orthorhombic ordered W0.5Mo0.5I2 (space group Cmc2_1) by r2SCAN meta-GGA -> incompressibility 8 GPa
CaCdSiS4 (space group Ama2) by r²SCAN+rVV10 -> min ω_opt(Γ) 45 1/cm, ω_max(Γ) with LO–TO splitting 571 1/cm, average polar-mode frequency ⟨ω⟩ 113 1/cm
Pb2ScSbO6 (space group Pa-3) by r2SCAN meta-GGA -> formation enthalpy -2.0 eV/atom
rhombohedral GeSe by r²SCAN+D4 -> theoretical density 5.42 g/cm^3, ΔE vs. competing phases 46 meV/atom [expt.: GeSe (orthorhombic, Pnma): density 5.529 g/cm³]
orthorhombic As2S2Te (space group Pnn2) by r²SCAN+rVV10 -> formation enthalpy -0.1 eV/atom
trigonal Al2Be2MgN4 (space group P-3m1) by HSE06 hybrid DFT -> static relative permittivity 12
trigonal N2Th3 (space group P-3m1) by r2SCAN meta-GGA -> net spin moment 0.0 Bohr magnetons per atom
triclinic Cl20S24Sn17Te7 (space group P1) by r²SCAN+rVV10 -> cell volume per atom 29 A^3/atom
(310) cubic Be3Se4Zn surface (space group P-43m) by r2SCAN meta-GGA -> γ_surf 0.8 J/m²
rhombohedral BO3Y (space group R32) by r²SCAN+rVV10 -> formation enthalpy -3.4 eV/atom
(110) tetragonal AgBr4Cl2Cs2Ga surface (space group I4/mmm) by r²SCAN+rVV10 -> γ_surf 0.2 J/m²
monoclinic CdF5InOZn (space group P2_1/c) by r²SCAN+rVV10 -> shear modulus of elasticity 25 GPa, modulus of elasticity 66 GPa
trigonal CaInSi (space group P3m1) by r2SCAN meta-GGA -> shear modulus of elasticity 32 GPa, modulus of elasticity 79 GPa
rhombohedral Fe6LaNaPd2Sb24 (space group R-3) by GGA-PBEsol -> shear modulus of elasticity 60 GPa, modulus of elasticity 150 GPa
alpha-SeSn by r²SCAN+rVV10 -> formation enthalpy -0.5 eV/atom [expt.: formation enthalpy -94.1 kJ/mol (298 K)]
Zn2Sb3As (space group P41) by r2SCAN meta-GGA -> incompressibility 48 GPa